r²SCAN gives Se substituting for Sb in Al4As3Sb (space group Pmm2) (1 in 4) a lattice parameter a of 4.061 angstrom, a b of 8.138 angstrom, a unit-cell edge length c of 5.808 angstrom, an avg. dopant–NN distance (4 neighbors) of 2.559 angstrom and a ΔV/V (per-atom volumes) of -1.696 %.
GGA-PBE predicts that a Ga dopant on an Al site (Ga_Al) (4-fold site) in theta-alumina (1 out of 12) has a lattice parameter a of 11.97 angstrom, a b of 2.949 angstrom, a unit-cell edge length c of 5.689 angstrom, an avg. dopant–NN distance (4 neighbors) of 1.854 angstrom and a ΔV/V (per-atom volumes) of 0.942 %.
rVV10 predicts that a Cl dopant on a Se site (Cl_Se) (3-fold site) in GeSc2Se2Te2 (space group R3m) (1 out of 8) has a lattice parameter a of 3.981 angstrom, a unit-cell edge length c of 41.39 angstrom, an avg. dopant–NN distance (3 neighbors) of 2.685 angstrom and a ΔV/V (per-atom volumes) of -0.658 %.
GGA-PBEsol predicts that ordered Sn0.5Si0.5C (space group P-4m2) has a lattice parameter a of 3.304 angstrom and a unit-cell edge length c of 4.719 angstrom.
GGA-PBEsol gives a Pb dopant on a Sn site (Pb_Sn) (6-fold site) in Zr10Sn7 (space group P-31m) (1 out of 14) a lattice parameter a of 8.592 angstrom, a unit-cell edge length c of 5.877 angstrom, an avg. dopant–NN distance (6 neighbors) of 2.826 angstrom and a ΔV/V (per-atom volumes) of 0.332 %.
GGA-PBE gives Sb substituting for Si (site 6 of 7) in Ge9Si7 (space group P3m1) (1 in 21) a lattice parameter a of 3.997 angstrom, a unit-cell edge length c of 26.17 angstrom, an avg. dopant–NN distance (4 neighbors) of 2.645 angstrom and a ΔV/V (per-atom volumes) of 1.605 %.
PBE+D3(BJ) gives SnO2 (space group P-3m1) a lattice parameter a of 3.225 angstrom, a unit-cell edge length c of 4.561 angstrom, a density of 6.094 g cm⁻³, an average distance from each atom to its closest neighbor of 2.119 angstrom and an average interlayer distance d of 4.561 angstrom. Experiment gives SnO2 (P42/mnm) a density of 6.95 g/cm³ (298 K).
r²SCAN gives Al substituting for Zn (site 1 of 2) in CdZn2Te3 (space group P63mc) (1 in 12) a lattice parameter a of 4.445 angstrom, a unit-cell edge length c of 21.80 angstrom, an avg. dopant–NN distance (4 neighbors) of 2.709 angstrom and a ΔV/V (per-atom volumes) of 1.144 %.
GGA-PBEsol predicts that Ni3Al4 (space group C2/m) has a lattice parameter a of 11.24 angstrom, a b of 3.843 angstrom, a unit-cell edge length c of 4.770 angstrom, a density of 4.810 g cm⁻³, an average distance from each atom to its closest neighbor of 2.394 angstrom and a β angle of the conventional unit cell of 107.9 degrees.
r²SCAN predicts that a Sb dopant on an As site (Sb_As) (site 7 of 8) in ordered In0.25Ga0.75As (space group P3m1) (1 out of 24) has a lattice parameter a of 4.084 angstrom, a unit-cell edge length c of 27.03 angstrom, an avg. dopant–NN distance (4 neighbors) of 2.621 angstrom and a ΔV/V (per-atom volumes) of 0.981 %.
r²SCAN gives Sb substituting for Sn in TiSn3S8 (space group R-3m) (1 in 6) a lattice parameter a of 7.374 angstrom, a unit-cell edge length c of 17.56 angstrom, an avg. dopant–NN distance (6 neighbors) of 2.592 angstrom and a ΔV/V (per-atom volumes) of 0.297 %.
r²SCAN+D3(BJ) gives ordered Sn0.5Ge0.5SSe (space group C2/m) a lattice parameter a of 13.58 angstrom, a b of 3.627 angstrom and a unit-cell edge length c of 6.274 angstrom.